DFT results

rev-vdW-DF2 run on the reaction Ru(C2H5)* + H* → Ru* + C2H6* on Ru(10-11) (remark: the saddle is only one stage's, and another may be higher; DFT didn't follow the whole path) finished: ruthenium-carbon distance in the activated complex (bond being broken) = 2.13 Å, length of the forming C-H bond in the transition state = 1.57 Å, magnitude of the TS imaginary frequency with the slab atoms held fixed = 836 cm-1, Q_ads^TS (Bader, net) = 0.04 e, E_ZPE(TS) − E_ZPE(IS) = -0.01 eV